Simulation summary

## cyclo[C(CH2)CCHCHCH] adsorbed on Si-terminated ZrSi2(021) (axes c < a < b)
rev-vdW-DF2 results
net Bader charge of the adsorbate: -1.81 e
ΔΦ_ads at an area of 0.92 nm² per adsorbate: -0.85 eV
upper end of the adsorbate's harmonic vibrational spectrum: 3141 cm⁻¹

## Si(OEt)4 adsorbed on hydroxylated monoclinic ZrO2(-111), with 4.5 bridging OH per nm², coverage 0.75 per nm², intact
r2SCAN+rVV10 results
remark: a bond of the surface opens
net Bader charge of the adsorbate: 0.06 e
E_vac(after adsorption) − E_vac(before adsorption): -0.75 eV

## GaMe3 adsorbed on fluorinated α-Al2O3(0001), with 15.3 bridging F per nm², coverage 0.73 per nm², intact
r2SCAN+rVV10 results
net Bader charge of the adsorbate: 0.03 e
E_vac(after adsorption) − E_vac(before adsorption): 0.03 eV

## AlH3Cl(ads) on IrAl(110) with Al/Ir termination
rev-vdW-DF2 results
remark: a bond is so stretched that an adsorbate may be little more than its pieces
net Bader charge of the adsorbate: 0.19 e
ΔΦ_ads at an area of 1.02 nm² per adsorbate: 0.11 eV
upper end of the adsorbate's harmonic vibrational spectrum: 1956 cm⁻¹

## CH3CH2CH2CH adsorbed on Si-terminated TiSi(210) (axes b < c < a)
rev-vdW-DF2 results
net Bader charge of the adsorbate: -1.14 e
ΔΦ_ads at an area of 0.97 nm² per adsorbate: -0.54 eV
upper end of the adsorbate's harmonic vibrational spectrum: 3013 cm⁻¹

## MoO2Br2 on Zn-precovered Mo(110) (14.3 Zn/nm²), 1.12 nm² cell
rev-vdW-DF2 results
net Bader charge of the adsorbate: -0.94 e
adsorption-induced work function change: 0.48 eV
upper end of the adsorbate's harmonic vibrational spectrum: 962 cm⁻¹

## adsorbed CH2C(C)CH on Ru(10-15)
rev-vdW-DF2 results
net Bader charge of the adsorbate: -0.89 e
ΔΦ_ads at an area of 1.35 nm² per adsorbate: -0.18 eV
upper end of the adsorbate's harmonic vibrational spectrum: 3084 cm⁻¹

## RuCp adsorbed on Al-terminated RuAl(100)
rev-vdW-DF2 results
net Bader charge of the adsorbate: -1.83 e
ΔΦ_ads at an area of 1.07 nm² per adsorbate: 0.21 eV
upper end of the adsorbate's harmonic vibrational spectrum: 3152 cm⁻¹

## CH3N(CH)CH2CH2N(CH2)CH3 adsorbed on Al/Co-terminated CoAl(110)
rev-vdW-DF2 results
remark: some starts fell apart, so it may be short-lived
net Bader charge of the adsorbate: -1.26 e
ΔΦ_ads at an area of 0.91 nm² per adsorbate: -1.85 eV
upper end of the adsorbate's harmonic vibrational spectrum: 3031 cm⁻¹

## atomic N adsorbed on 4H-SiC(0001), with one H on each top Si atom, coverage 1.02 per nm²
r2SCAN+rVV10 results
remark: at best metastable, as a reacted form is lower in r2SCAN+rVV10; a bond of the surface opens
net Bader charge of the adsorbate: -1.93 e
E_vac(after adsorption) − E_vac(before adsorption): -0.03 eV
unsigned net spin moment of the adsorbate by Hirshfeld population analysis: 0.08 μ_B

## adsorbed CH3NC(CH3)O on Rh(111)
rev-vdW-DF2 results
net Bader charge of the adsorbate: -0.37 e
ΔΦ_ads at an area of 1.01 nm² per adsorbate: -1.00 eV
upper end of the adsorbate's harmonic vibrational spectrum: 3066 cm⁻¹

## atomic F coadsorbed with 3.9 preadsorbed CO per nm² on Ir(111), 1.03 nm² cell
rev-vdW-DF2 results
net Bader charge of the adsorbate: -0.59 e
adsorption-induced work function change: 0.21 eV
upper end of the adsorbate's harmonic vibrational spectrum: 473 cm⁻¹

## HfCpNCl2 adsorbed on Hf/N-terminated HfN(100)
rev-vdW-DF2 results
remark: the program warned about an electronic state
net Bader charge of the adsorbate: -1.40 e
ΔΦ_ads at an area of 1.03 nm² per adsorbate: 0.83 eV
upper end of the adsorbate's harmonic vibrational spectrum: 3159 cm⁻¹

## adsorbed Cr(CO)6 on clean NiAl(110), coverage 1.08 per nm², intact
r2SCAN+rVV10 results
remark: at best metastable, as a reacted form is lower in r2SCAN+rVV10
net Bader charge of the adsorbate: -1.46 e
work function change upon adsorption: 0.04 eV

## 2,4-dimethyl-1,3-pentadiene adsorbed on bare Cu(111), coverage 1.14 per nm², intact
r2SCAN+rVV10 results
net Bader charge of the adsorbate: -0.03 e
work function change upon adsorption: -1.38 eV

## H adatom on the bare β-Ga2O3(010) surface, coverage 0.73 per nm²
r2SCAN+rVV10 results
remark: a self-trapped state could be lower; the gap nearly closes, so it's sensitive to the cell and method; the surface is metastable, as it has a lower form
net Bader charge of the adsorbate: 0.63 e
E_vac(after adsorption) − E_vac(before adsorption): -0.44 eV
unsigned net spin moment of the adsorbate by Hirshfeld population analysis: 0.00 μ_B